Calculated properties

Task: estimate the hybrid DFT (HSE06) result for an Y dopant on a Zr site adjacent to a Nb dopant on a Zr site in monoclinic O₂Zr (space group P2₁/c, No. 14) (charge +1, spin 1/2, about C1 symmetry, nucleus: O with 3 Zr at 2.07 to 2.19 Å, 2.68 Å from the atom with the most spin).
Answer: isotropic hyperfine interaction with the oxygen-17 nucleus -10.2 MHz, axial component of the ¹⁷O hyperfine tensor, (A∥ − A_iso)/2 -10.7 MHz, ¹⁷O quadrupole coupling constant 0.96 MHz, η 0.84, net spin within the atom's Voronoi cell 0.062 electrons and s-orbital spin population in the atom's PAW sphere 0.002 electrons

Task: estimate the ωB97X-D3(BJ) result for the pre-reaction complex of the gas-phase protolysis Ta(CH₃O)₄(NH₂) + NH₃ → Ta(CH₃O)₃(NH₂)₂ + CH₃OH (in the singlet electronic state).
Answer: H–O distance (bond formed in the reaction) 2.25 angstrom and Mayer bond order for the hydrogen–oxygen bond established in the course of the reaction 0.00

Task: estimate the ωB97M-V//ωB97X-D3(BJ) result for the gas-phase dissociation BMe2(hfac)⁺ → BMe2 + hfac⁺ (rearranged) (hfac: hexafluoroacetylacetonato) (remark: not checked against measurements).
Answer: dissociation energy D_0 6.60 eV

Q: What does DFT (r2SCAN) give for V migration by the interstitial mechanism in RuSi (space group Pm-3m)?
A: The μ(V) in the lowest-energy state is 1.66 μB, the defect relaxation volume in the ground state is 26.2 Å³, the nearest vanadium-silicon separation in the lowest-energy state is 2.59 angstrom and the nearest vanadium-ruthenium separation in the lowest-energy state is 2.61 angstrom.

Task: estimate the DFT (r2SCAN) result for an In atom (bonded to 5 O; to 6 O without the defect; 2.42 Å from the defect) at an O vacancy (charge +2; the missing O was bonded to 3 In and 1 Zn; nearest metals In at 2.2 Å, In at 2.4 Å, In at 2.4 Å, Zn at 2.9 Å and Ga at 3.5 Å) in amorphous multicomponent oxide with In, Ga and Zn cations in a mole ratio of 2:1:1 (remark: such values missed their lab check, which had only other elements; a learned potential made the glass; includes a lasting rearrangement of the glass).
Answer: ¹¹⁵In NQCC (C_Q) 276 MHz and quadrupole asymmetry parameter η 0.34

Q: What does DFT (PBEsol) give for the band of the bend of OH bonded to Si (mixed with the Si-O stretch of OH bonded to Si; motion of the slab's own bonds; the lower in wavenumber of 2 such; one mode per cell) at the reacting site before the step O-SiMe3* + Al2Me6 → O-Al2Me5* + SiMe4 (earlier: SiMe3(NMe2) binds at O-H and loses NMe2 as HNMe2) on SiO₂(101) (α-cristobalite, 4.9 single silanols/nm²) (cell covering 1.6 square nanometres) (remark: not checked against measurements; rough, from few k-points)?
A: The integrated IR absorption intensity per cell, summed over both in-plane polarisations is 86 km/mol.

Q: What does PBEsol on HSE06 geometries give for a Ca dopant on an Al site adjacent to a Be dopant on an Al site in AlN (charge -1, spin 1/2, about C1 symmetry, nucleus: Ca with 5 N at 2.18 to 2.92 Å, part of the defect, 2.21 Å from the atom with the most spin) (remark: the isotropic part lacks core polarization)?
A: The A_iso(⁴³Ca) is -5.26 MHz and the anisotropic ⁴³Ca hyperfine constant b (A∥ = a + 2b) is -7.93 MHz.

Task: estimate the r2SCAN+rVV10 result for tetragonal (P42/nmc) Hf0.5Zr0.5O2 with N on 3.12% of the anion sites and compensating vacancies on 1.56% of the O sites (clamped to the polar phase's (111) plane at 0% biaxial strain, in its own lowest orientation, one quasi-random Hf16Zr16O61N2 cell).
Answer: effective coordination number of Hf 6.6, average first-shell bond length of Hf 2.139 angstrom, effective coordination number of Zr 6.7, average first-shell bond length of Zr 2.160 angstrom, effective coordination number of O 3.4 and average first-shell bond length of O 2.149 angstrom

Task: estimate the TASK on r2SCAN geometries result for magnesium-doped InAlP₂ (P-4m2) containing 3.4×10²⁰ cm⁻³ of substitutional Mg_Al (3.12% of that sublattice) (ordered alloy, periodically repeated neutral dopants, lattice constants fixed at the undoped r2SCAN values, no SOC) (remark: not checked against measurements).
Answer: dopant scattering strength for holes 0.17 eV from the band edge at scattering vector 0.48 Å⁻¹, as rms matrix element times cell volume 110 eV Å³

Task: estimate the binary-encounter-Bethe (BEB) theory on G0W0 levels//ωB97X-D3(BJ) result for gaseous GeBr2I (name: dibromoiodogermyl radical) (remark: not checked against measurements).
Answer: kiz (Maxwellian, Te = 2 eV) 7.5e-16 m³/s, kiz (Maxwellian, Te = 3 eV) 5.8e-15 m³/s, kiz (Maxwellian, Te = 5 eV) 3.4e-14 m³/s and kiz (Maxwellian, Te = 10 eV) 1.5e-13 m³/s

Q: What does DFT (r2SCAN) give for a Pt dopant on a La site in rhombohedral AlLaO₃?
A: The net atomic charge of Pt from Bader analysis, defect charge state +3 is 1.55 e, the net atomic charge of Pt from Bader analysis, defect charge state +1 is 1.46 e, the net atomic charge of Pt from Bader analysis, defect charge state 0 is 1.17 e, the net atomic charge of Pt from Bader analysis, defect charge state -1 is 0.81 e, the net atomic charge of Pt from Bader analysis, defect charge state -2 is 0.46 e and the net atomic charge of Pt from Bader analysis, defect charge state -3 is 0.03 e.

Task: estimate the hybrid DFT (HSE06) result for interstitial-type O defect near the boundary of non-crystalline Al₂O₃ on non-crystalline SiO₂ (depth of 5.5 Å in amorphous Al₂O₃ from interface 2, 1 O neighbor(s) in charge state +2, 2 Al neighbor(s) in charge state -2) (remark: one site in one model; includes a wider rearrangement of the stack; the defect moves or rebonds away from this site; not converged with the cell's size; its depth differs with its charge; this method missed its lab check).
Answer: defect effective U parameter centered on charge state 0 1.32 eV and defect effective U parameter centered on charge state -1 -1.08 eV

Task: estimate the LAK on r2SCAN geometries result for an In atom (bonded to 5 O; 3.94 Å from the defect) at an O vacancy (charge +2; the missing O was bonded to 4 In; nearest metals In at 2.1 Å, In at 2.4 Å, In at 2.6 Å, In at 3.1 Å and In at 3.1 Å) in a-In-Zn-O (cation ratio In:Zn = 5:1) (remark: such values missed their lab check, which had only other elements; a learned potential made the glass).
Answer: ¹¹⁵In NQCC (C_Q) -195 MHz

Q: What does DFT (r2SCAN) give for an O atom (bonded to 1 In, 1 Ga and 2 Zn; to 1 In, 1 Ga and 1 Zn without the defect; 2.77 Å from the defect) at an O vacancy with one H 2.1 Å away (charge -1; as H on metal; the missing O was bonded to 2 Ga and 1 Zn; the metals nearest to the vacant site are Ga at 1.4 Å, Ga at 1.4 Å, Zn at 2.1 Å, In at 3.1 Å and Zn at 3.1 Å) in amorphous In-Ga-Zn oxide (In:Ga:Zn = 1:1:2) (remark: not checked against measurements; a learned potential made the glass; metals trap two of the electrons, and in HSE06 such forms are almost never as stable as charge +1; without the cell's charged background, about 0.2 eV higher per unit of positive charge; with the core hole its sign may differ)?
A: The initial-state O 1s binding energy relative to the average for oxygen in the defect-free film is -0.12 eV and the change in the atom's initial-state O 1s binding energy on introducing the defect is 0.07 eV.

Q: What does r2SCAN ΔSCF on r2SCAN+rVV10 geometries give for an O atom (bonded to C, and to Ti of the surface) of intact adsorbed HCHO on bare TiN (100) substrate (at a coverage of 0.86/nm²) (remark: not checked against measurements)?
A: The O 1s binding energy shift relative to O bonded to C in gas-phase HCHO (work function of the adsorbate-free surface added) is -6.19 eV, the O 1s BE shift, initial-state part (adsorbate-free surface WF added, reference: O bonded to C in gas-phase HCHO) is -1.83 eV and the electronic relaxation part of the work-function-corrected oxygen 1s XPS shift vs. O attached to C in HCHO vapour (Φ of the adsorbate-free surface added) is -4.36 eV.

Task: estimate the r2SCAN on r2SCAN+rVV10 geometries result for 2H-MoTe2 (P63/mmc) with Sb on 1% of the Te sites (2.6×10²⁰ cm⁻³) (bulk layered crystal, periodic array of neutral dopants, at the undoped r2SCAN+rVV10 lattice, no spin-orbit coupling) (remark: the same calculation in HSE06 missed its lab check).
Answer: calculated band gap change of the undoped host at the same hole concentration in a jellium background 0.003 eV

Q: What does rev-vdW-DF2 give for Al(CH3CH(CH2)CH3)3 adsorbed on Al-terminated RuAl(100) precovered with 1.9 (EtCp) per nm² (1.61 nm² of surface per periodic cell) (remark: the layer rearranges into a lower form than its reference)?
A: The net QTAIM charge on the adsorbate is -0.06 e, the change in surface work function after adsorption is 0.47 eV and the highest-frequency harmonic mode of the adsorbate is 3002 1/cm.

Q: What does PBEsol on rescaled r2SCAN geometries give for a free-standing 0.57 nm thick (001) film of TaP (space group I41md) (4 atomic layers, unlike faces with the top one Ta-terminated, with 9 H atoms/nm² adsorbed in an ordered layer on the top face) (remark: not checked against measurements; the relaxation wasn't fully converged)?
A: The surface binding energy per adsorbed H atom with respect to ½ H₂ (negative if favourable, not ZPE-corrected) is -1.16 eV.

Task: estimate the DFT (r2SCAN) result for an O atom (bonded to 2 In and 1 Ga; 3.22 Å from the defect) at interstitial H (charge +1; as a hydroxyl; nearest metals In at 2.4 Å, In at 2.6 Å, In at 2.6 Å, In at 2.8 Å and In at 2.9 Å) in amorphous In-Ga oxide (In:Ga = 3:1) (remark: not checked against measurements; a learned potential made the glass; without the cell's charged background, about 0.2 eV higher per unit of positive charge; with the core hole its sign may differ).
Answer: initial-state O 1s binding energy relative to the average for oxygen in the defect-free film 0.17 eV and change in the atom's initial-state O 1s binding energy on introducing the defect 0.09 eV

Q: What does PBEsol ΔSCF on r2SCAN+rVV10 geometries give for a Cl atom (in Cl2HSi; bonded to Si, and to Ga of the surface) of reacted SiHCl3 (split into Cl2HSi (on Ga and O) and Cl (on Ga)) on clean β-Ga₂O₃(010) surface (at a coverage of 0.73/nm²) (remark: its lab check passed, but had no case like this; the surface is metastable, as it has a lower form; other products may be lower)?
A: The Cl 2p3/2 binding energy (referenced to the vacuum level of the adsorbate-free surface, calibrated to one measured line) is 206.54 eV.

Q: What does DD-r2SCAN give for a Mn dopant on a Ga site adjacent to a Ge dopant on a Ga site in GaN (overall spin moment 3 μB when the defect charge is +2, 4 μB when it is +1) (remark: the pair isn't bound at some charges; such values missed their lab check)?
A: The vertical PL energy, conduction band electron captured by the defect at q = +2 is 2.38 eV, the vertical defect-to-conduction-band transition energy, initial charge +1 is 3.66 eV and the E_opt (vertical), hole photoionization to the valence band from charge +2 is 1.31 eV.

Task: estimate the ωB97M-V//ωB97X-D3(BJ) result for the gas-phase dissociative electron attachment e⁻ + Co(CO)(NO)(NCMe) → Co(CO)(NCMe)⁻ (rearranged) + NO (NCMe: acetonitrile) (remark: not checked against measurements; spin-contaminated; a ground state's spin is unsure).
Answer: 0 K thermochemical threshold energy 0.97 eV

Task: estimate the r2SCAN+rVV10 result for the band of the C-H stretch of CH bonded to two C and O (one mode per cell) at the reacting site after the step AlMe2(OiPr) → AlMe(OiPr)* + Me* on bare (0001)-oriented Ru (cell covering 1.0 square nanometres) (remark: not checked against measurements; the product may have lower forms).
Answer: infrared intensity per cell for polarization perpendicular to the surface 3.7 km/mol

Q: What does HSE06 on r2SCAN geometries give for a Ga atom (bonded to 5 O at 1.85 to 2.22 Å) in amorphous multicomponent oxide with In, Ga and Zn cations in a mole ratio of 1:2:1 (undefected host, quenched structure no. 5) (remark: such values missed their lab check; a learned potential made the glass)?
A: The ⁷¹Ga quadrupole coupling C_Q (eQV_zz/h) is 17.0 MHz.